Simulation summary

[PBEsol] Ru4PtRh3Co6 (Pm): magnetic moment per atom = 0.80 μB per atom
[r2SCAN] MnRu2Ga (R-3m), +1.5% biaxial strain in the (10-10) plane, other dimensions held: magnetic moment per atom = 0.00 μB per atom
[PBEsol] MoMnCl5 (C2/c): magnetic moment per atom = 0.29 μB per atom
[TM] UCu2P2 (P-3m1): magnetic moment per atom = 0.40 μB per atom